DFT results

Compound & Case & Theory & Remark & Frozen-atom removal energy (to take neutral F far away with every atom frozen) [eV] \\
\hline
F-substituted Cl:Si(100)-(2×1) (5.1 F/nm² replacing Cl, originally one Cl per dimer atom) & recoil ejection of F from the surface, kick along the outward normal to the F atom, which has 1 F-Si bond to the surface and lies 0.42 Å below the highest atom, 1.18 nm² cell at 0 K & PBEsol on r2SCAN geometries & the same calculation in r2SCAN missed its lab check on differences between elements' cohesive energies & 6.09 \\